HSEsol run on Pb3CdS4 [No. 25] finished: calculated smallest direct gap = 0.786 eV
r2SCANh run on LaCdPSe [No. 166], at the lattice parameters of LaCdPS finished: calculated smallest direct gap = 1.354 eV